We ran r²SCAN on Gd2LuPt2 (space group C2/m, monoclinic) and found that its calculated VBM–CBM gap is 0.00 eV. We ran r²SCAN+rVV10 on KAg2AsSe4 (space group I-42m, tetragonal) and found that its crystallographic density D_x is 5.10 g/cc, its formation energy ΔE_cp relative to the most competing phases is 18 meV per atom and its atomisation energy per atom is 3.04 eV/atom. We ran HSE on Cs5AuSn4 (space group P-1, triclinic) and found that its calculated VBM–CBM gap is 1.14 eV. We ran r²SCAN on ThPtGe (space group P63/mmc) and found that its ΔE_f is -1.19 eV/atom. When CrOF3 (space group Cm) is calculated with r²SCAN+U, the crystallographic density D_x is 2.50 g/cc and the formation energy ΔE_cp relative to the most competing phases is 338 meV per atom. When MnRu2O4 (space group I41md) is calculated with r²SCAN+U, the calculated VBM–CBM gap is 0.50 eV. When SmCd2Ga2 (space group Pmma, orthorhombic) is calculated with the free ion's multiplets, the free-ion μ_eff of the f ion at 300 K is 1.6 Bohr magnetons. We ran r²SCAN+rVV10 on K3VS4 (space group Cmc21) (remark: the crystal is unstable) and found that its reaction energy for loss of solid sulfur is 1.25 eV per S atom. We ran a fit to the RPA's screening (on r²SCAN's bands) on Rb3As7 (space group P-1) and found that its inverse screening radius is 1.10 Å⁻¹. When NaTlS (space group P21/m) is calculated with r²SCAN+rVV10, the net magnetization is 0.00 Bohr magnetons per atom. We ran r²SCAN+U on LaNiO2(OH) (space group Pmc2_1, orthorhombic) and found that its crystallographic density D_x is 6.35 g/cc and its formation energy ΔE_cp relative to the most competing phases is 118 meV per atom. We ran r²SCAN on Zr3Ni2PtAl3 (space group P-62m, hexagonal) and found that its mean atomic volume is 16.5 Å^3/atom. We ran r²SCAN on Gd2LuGaO6 (space group Cmc2_1, orthorhombic) and found that its mean atomic volume is 13.4 Å^3/atom. We ran GGA-PBE on sodium bismuth sulfide (space group Fd-3m, cubic) and found that its net magnetization is 0.00 Bohr magnetons per atom. We ran HSE on LiTaSiO5 (space group C2/c) and found that its calculated VBM–CBM gap is 5.45 eV. When InAlF6 (space group Imma) is calculated with r²SCAN, the crystallographic density D_x is 3.06 g/cc, the formation energy ΔE_cp relative to the most competing phases is 24 meV per atom and the atomisation energy per atom is 4.72 eV/atom.